| Crystal | System | Functional | Remark | Stable charge across the gap of bixbyite In2O3 [e] |
|---|---|---|---|---|
| interstitial hydrogen near the interface between amorphous Al$_{2}$O$_{3}$ and bixbyite In$_{2}$O$_{3}$(001) | 2.6 Å into the bixbyite In2O3 from interface 2, bonded to 1 O at charge +1, bonded to 1 Al + 1 In at charge -1 | DFT-r2SCAN | one site in one model; shallow levels aren't counted | 1 |